Within r²SCAN, a neutral Au vacancy in FrAuSe [Cmcm] (24-atom cell) (remark: doubtful: the moment doesn't fit the electron count, so bands are partly filled on this k-mesh) is found to have a total magnetic moment per cell of 0.778 μ_B and a largest single-site spin moment (m_max) of 0.101 μ_B.

Within GGA-PBEsol, the Cs2OsCl5Br(100) surface [I4mm] (film thickness 7.3 Å) is found to have a magnetic moment of 0.22 μB/atom.

BaSr5N3H3 [P31m] was studied in r²SCAN, where its VRH shear modulus G equals 22.61 GPa, its Young's modulus (Voigt–Reuss–Hill average) equals 56.85 GPa, its excess enthalpy over a mechanical mixture of P-3m1 Ba2NH and P-3m1 Sr2NH equals 2.786 meV/atom, its Voigt-Reuss-Hill Poisson ratio ν_VRH equals 0.257, its isotropic aggregate VP equals 4.031 km s⁻¹ and its aggregate shear-wave velocity VS equals 2.304 km s⁻¹.

A two-dimensional crystal of HfTaNb2S8 [C2/m] (1 ML) was studied in HSE06+D3(BJ), where its vacuum work function equals 5.59 eV.

Within HSEsol, IrRhCoAl3 [P4mm] is found to have a magnetic moment of 0.13 μB/atom.

Sm2CrMoO8 [I-4m2] was studied in MACE-MPA-0 (machine-learned potential), where its VRH shear modulus G equals 34.10 GPa, its Young's modulus (Voigt–Reuss–Hill average) equals 93.33 GPa, its Γ-point frequency of the computational cell's topmost phonon branch equals 926.0 cm-1, its Voigt-Reuss-Hill Poisson ratio ν_VRH equals 0.369, its isotropic aggregate VP equals 5.611 km s⁻¹ and its aggregate shear-wave velocity VS equals 2.560 km s⁻¹.

A neutral La monovacancy (VLa) in MgLa2Ni4Sb3 [P-4m2] (supercell size: 30 atoms) was studied in DFT-LDA, where its N(E) within ~0.4 eV of EF equals 0.621 states/eV per atom.

the Mg8Bi(100) surface [I4/mmm] (film thickness 9.7 Å) was studied in r²SCAN, where its vacuum work function equals 3.57 eV.